| formula | case | method | remark | zinc-67 quadrupolar coupling C_Q [MHz] |
|---|---|---|---|---|
| non-crystalline Ga-Zn oxide of metal composition Ga:Zn = 1:2 | Zn atom (bonded to 5 O; to 4 O without the defect; 3.22 Å from the defect) at an O vacancy (charge 0; the missing O was bonded to 2 Ga and 1 Zn; nearest metals Zn at 1.5 Å, Ga at 1.9 Å, Ga at 2.4 Å, Ga at 2.9 Å and Zn at 3.2 Å) | LAK on r2SCAN geometries | such values missed their lab check; a learned potential made the glass; includes a lasting rearrangement of the glass | -9.0 |